Calculations on As₂SSe₂ (#12) (under 0.5 GPa pressure) with rev-vdW-DF2 yield a mean electron effective mass of 0.13 electron masses.
With r2SCAN+rVV10, we obtain for PbSrPBr (#160) a volume of 30.8 Å³ per atom.